First-principles data

PaRb3S6Y2 (#12); r2SCAN+rVV10; average QTAIM atomic volume of Rb 27.0 Å3; average QTAIM atomic volume of Y 15.1 Å3; average QTAIM atomic volume of Pa 21.0 Å3; average QTAIM atomic volume of S 32.1 Å3
C16H16O5 (#5); r2SCAN+rVV10; average QTAIM atomic volume of C 8.2 Å3; average QTAIM atomic volume of H 5.9 Å3; average QTAIM atomic volume of O 16.4 Å3
Ge5Ni6 (#12); r2SCAN meta-GGA; average QTAIM atomic volume of Ni 11.3 Å3; average QTAIM atomic volume of Ge 14.3 Å3
CrF4 (chromium tetrafluoride) (#14); r2SCAN+U+rVV10; average QTAIM atomic volume of Cr 6.5 Å3; average QTAIM atomic volume of F 12.8 Å3
Ba3O9OsRu2 (#166); r2SCAN meta-GGA; average QTAIM atomic volume of Ba 22.3 Å3; average QTAIM atomic volume of Ru 10.7 Å3; average QTAIM atomic volume of Os 10.4 Å3; average QTAIM atomic volume of O 12.3 Å3
BaF7Sr2 (#12); r2SCAN meta-GGA; average QTAIM atomic volume of Ba 23.4 Å3; average QTAIM atomic volume of Sr 17.0 Å3; average QTAIM atomic volume of F 16.2 Å3
CrLiMo2O8 (#2); r2SCAN+U; average QTAIM atomic volume of Li 3.4 Å3; average QTAIM atomic volume of Cr 7.6 Å3; average QTAIM atomic volume of Mo 10.4 Å3; average QTAIM atomic volume of O 15.5 Å3
BaGe3Rh (#107); r2SCAN meta-GGA; average QTAIM atomic volume of Ba 24.1 Å3; average QTAIM atomic volume of Rh 21.2 Å3; average QTAIM atomic volume of Ge 20.3 Å3
CuLaMg4 (#51); r2SCAN meta-GGA; average QTAIM atomic volume of La 29.9 Å3; average QTAIM atomic volume of Mg 15.8 Å3; average QTAIM atomic volume of Cu 47.6 Å3
F10Ra4Rb (#139); r2SCAN meta-GGA; average QTAIM atomic volume of Rb 25.5 Å3; average QTAIM atomic volume of Ra 28.1 Å3; average QTAIM atomic volume of F 17.3 Å3
Br6PaTl (#148); r2SCAN+rVV10; average QTAIM atomic volume of Tl 32.9 Å3; average QTAIM atomic volume of Pa 18.9 Å3; average QTAIM atomic volume of Br 39.4 Å3
AsBa6I3Rh2 (#12); r2SCAN+rVV10; average QTAIM atomic volume of Ba 29.9 Å3; average QTAIM atomic volume of Rh 39.2 Å3; average QTAIM atomic volume of As 44.7 Å3; average QTAIM atomic volume of I 52.9 Å3